Rb5Au3O2 (space group #55), at 300 K by r2SCAN+rVV10 => lattice thermal conductivity along the a axis 0.43 W/(m K), lattice thermal conductivity along the b axis 0.46 W/(m K), lattice thermal conductivity along the c axis 0.52 W/(m K)